DFT results

amorphous InGaZnO4 cooled from the melt at 3 K/ps, random O atom, defect-free; r²SCAN with a full core hole (remark: such values missed their lab check; a learned potential made the glass); centre of gravity of the oxygen K-edge absorption spectrum over 528–548 eV, with 1 eV broadening and calibration to the measured peak of ZnO, averaged across the 4 sites with 1 In, 1 Ga and 2 Zn as bonded neighbours: 538.46 eV; mean O K-edge absorption centroid energy of the 3 O atoms bonded to 1 In and 3 Zn (window 528–548 eV, broadening 1 eV, energy scale calibrated to the measured peak of ZnO): 538.51 eV